First-principles data

| Formula | Case | Theory | Remark | Isotropic 177Hf hyperfine splitting constant of the atom bearing the most spin density, in the 0 charge state [MHz] |
|---|---|---|---|---|
| interstitial-type H defect near the boundary of non-crystalline HfO2 on non-crystalline SiO2 | 0.5 Å into the amorphous SiO2 from interface 2, bonded to 1 O at charge +1, bonded to 1 Si at charge -1 | HSE06 | one site in one model; the H stays a proton, with its electrons on the stack's own atoms; this method missed its lab check | 95.0 |
| interstitial H near the interface of amorphous HfO2 on amorphous Al2O3 | 1.9 Å into the amorphous Al2O3 from interface 2, bonded to 1 O at charge +1, bonded to 2 Hf at charge -1 | HSE06 | one site in one model; the H stays a proton, with its electrons on the stack's own atoms; this method missed its lab check | 6.1 |